{"formula": "MnCoGe", "sg": "P63mc", "xc": "r2SCAN+DMFT at 600 K with a fixed double counting, paramagnetic, with an assumed rate for phonons", "electrical resistivity at 600 K from dynamical mean-field theory [uOhm cm]": 151, "S (DMFT, 600 K) [μV/K]": 19.2}
{"formula": "K2PdSe2", "sg": "Immm", "xc": "r2SCAN+rVV10", "net spin moment [μB per atom]": 0.00}
{"formula": "LaGa2Al2", "sg": "I4/mmm", "case": "(112) surface", "xc": "r2SCAN", "work function φ [eV]": 3.91}
{"formula": "Ag2CdSiTe4", "sg": "I-42m", "xc": "r2SCAN", "a-axis lattice thermal conductivity at 300 K (r2SCAN, phonon BTE) [W/mK]": 1.04, "component of the lattice thermal conductivity tensor along b at 300 K (DFT-r2SCAN, BTE) [W/mK]": 1.04, "phonon thermal conductivity along the c axis at 300 K from r2SCAN Boltzmann transport calculations [W/mK]": 0.88, "phonon mean free path at 50% cumulative lattice thermal conductivity at 300 K (BTE, r2SCAN) [nm]": 45.1, "Tr(κL)/3 of the isotopically pure material at 300 K (BTE, r2SCAN functional) [W/mK]": 1.00, "τ_4ph⁻¹/τ_tot⁻¹ for heat-carrying modes (r2SCAN-BTE, T = 300 K) [%]": 26.5}
{"formula": "InGa7N8", "sg": "Cm", "xc": "r2SCAN+rVV10", "mean atomic volume [A^3/atom]": 11.8}
{"formula": "Ni4H", "sg": "Pm-3m", "xc": "r2SCAN", "largest local moment [μB]": 0.91, "saturation magnetisation μ_0M_s [T]": 0.63, "abs(P(EF)) [%]": 75, "energy change from FM to the most stable non-FM ordering [meV per magnetic atom]": 45}
{"formula": "ZrOSe", "sg": "P213", "xc": "Boltzmann equation in r2SCAN", "relative coherence contribution to the lattice thermal conductivity at 300 K (BTE, r2SCAN) [%]": 2.00, "ratio of maximum to minimum directional lattice thermal conductivity at 300 K from the Boltzmann transport equation with the r2SCAN functional": 1.00, "lattice thermal conductivity along the least conductive direction at 300 K (r2SCAN) [W/mK]": 8.10, "average phonon linewidth-to-frequency ratio at 300 K from the Boltzmann transport equation with r2SCAN [%]": 0.60, "isotropic average of the lattice thermal conductivity tensor at 300 K (Boltzmann transport, r2SCAN meta-GGA) [W/mK]": 8.09}
{"formula": "ScAl2", "sg": "I41/amd", "xc": "r2SCAN", "compression modulus [GPa]": 86}
{"formula": "ZnCoSi2O6", "sg": "C2/c", "xc": "derived from displacements and Berry phases for the dielectric response (r2SCAN+U)", "lowest polar transverse optical phonon frequency ωTO [cm-1]": 157}
{"formula": "CuBe2GaTe4", "sg": "I-42m", "xc": "r2SCANh", "calculated band-gap energy [eV]": 1.63}
{"formula": "MnAl2O4 spinel", "sg": "Fd-3m", "xc": "r2SCAN+U, with HSE06's ε∞", "εs": 8.8}
{"formula": "Ni15RhGe4", "sg": "P4/mmm", "xc": "r2SCAN", "rigidity modulus [GPa]": 94, "Young's modulus of elasticity [GPa]": 245}
{"formula": "Mn3Pd7", "sg": "C2/m", "case": "(40-1) surface", "xc": "r2SCAN+rVV10", "work function φ [eV]": 4.48}
{"formula": "BaLaCuS3", "sg": "Pnma", "xc": "r2SCAN", "E_form [eV/atom]": -2.00}
{"formula": "CaGd2O4", "sg": "Fd-3m", "xc": "HSE06", "calculated minimum direct band gap [eV]": 5.49}
{"formula": "As2Se2S", "sg": "C2/m", "xc": "AMSET without the carriers' screening of phonons (r2SCAN's bands fitted to HSE06's, with spin-orbit coupling)", "AMSET hole drift mobility at T = 300 K [cm²/Vs]": 33, "AMSET power factor S²σ at optimal hole doping at 300 K [μW/(cm K²)]": 7.1, "thermoelectric power from AMSET for 10¹⁹ holes/cm³ at 300 K [μV/K]": 296, "ZT_max (p-type, T = 300 K, κph assumed)": 0.17, "AMSET hole mobility along the second-best axis at 300 K [cm²/Vs]": 23, "inverse hole lifetime due to polar phonons in the impurity-free crystal at 300 K [per ps]": 91.7}
{"formula": "NaNiIO6", "sg": "P312", "case": "(0001) surface, non-spin-polarized", "xc": "r2SCAN", "surface energy σ [J m⁻²]": 1.74}
{"formula": "Ba2RhZn", "sg": "P63/mmc", "xc": "r2SCAN", "electrical resistivity due to phonon scattering at 300 K in the direction of highest conductivity (r²SCAN plus any spin-orbit coupling correction) [uOhm cm]": 51.57}
{"formula": "Y3C", "sg": "Immm", "xc": "rev-vdW-DF2", "E_form [eV/atom]": -0.21}
{"formula": "6H-LiBa3Ir2O9", "xc": "r2SCAN", "density ρ [g cm⁻³]": 7.58, "energy above the lowest-energy combination of other phases [meV/atom]": -28, "cohesive energy per atom [eV/atom]": 5.17}
{"formula": "PrInO3", "sg": "Pnma", "xc": "DD-RSH-CAM", "remark": "4f levels left out", "calculated DD-RSH-CAM direct–fundamental gap difference Eg,dir − Eg [eV]": 0.00}
{"formula": "CeMg(PO4)2", "sg": "I-4m2", "xc": "HSE06", "calculated minimum direct band gap [eV]": 3.46, "calculated band gap including spin-orbit coupling [eV]": 3.28}
{"formula": "Y2PdSb2", "sg": "P-4m2", "xc": "r2SCAN, intrinsic part, bands filled at 300 K", "spin-Hall conductivity (SHC) at the r²SCAN level [ħ/e S/cm]": 166, "unconventional spin Hall conductivity (r²SCAN, spin polarisation along the spin flow) [ħ/e S/cm]": 28}
{"formula": "TiCu3Zn", "sg": "Cmcm", "case": "(110) surface", "xc": "r2SCAN", "surface energy σ [J m⁻²]": 1.79}